Simulation summary

At the GFN1-xTB (tight binding) level, ordered Sn0.1Si0.4Ge0.5 (I-4m2) (biaxially strained by +3% in the (001) plane) shows an average volume per atom of 24.6 Å³/atom.
At the PBEsol level, ordered Na0.75Li0.25S (P-3m1) (biaxially strained by +1.2% in the (0001) plane) shows an electron effective mass of 0.73 m_e.
According to PBE, SiO2 (silica) (Cc) (+2% strain applied along the [010] axis) has a strain energy Es of 0.581 meV atom⁻¹ and an applied uniaxial stress (σ > 0 for tension) of 0.578 GPa.
At the PBEsol level, InGaAlSb3 (Imm2) (+2% biaxial strain in the (100) plane) shows a strain energy Es of 7.253 meV atom⁻¹ and an average in-plane normal stress (+ tensile, − compressive) of 1.864 GPa.
At the PBE+D3(BJ) level, VCl2 (vanadium(II) chloride) (C2/m) (-3% biaxial (001) strain at constant perpendicular cell length) (remark: doubtful) shows a hole eff. mass (directional harmonic avg.) of 6.258 m_e.
At the r²SCAN level, ordered Si2.5Ge0.5N4 (Cc) (biaxially strained by -1% in the (001) plane) (remark: doubtful) shows a hole eff. mass (directional harmonic avg.) of 1.430 m_e.
According to SevenNet-l3i5 (machine-learned potential), As4BrKO6 (P6/mmm) has an E_f of -1.33 eV per atom.
According to MACE-MPA-0 (machine-learned potential), FeNi2Pt3 (Pmmm) has an average volume per atom of 13.6 Å³/atom.